According to r2SCAN, an In atom (bonded to 6 O at 2.10 to 2.31 Å) in amorphous In-Ga-Zn oxide (In:Ga:Zn = 3:1:2) (defect-free, quenched sample 5) (remark: such values missed their lab check, which had only other elements; a learned potential made the glass) has a quadrupole coupling constant C_Q of ¹¹⁵In of 210 MHz and an EFG asymmetry parameter η of 0.28.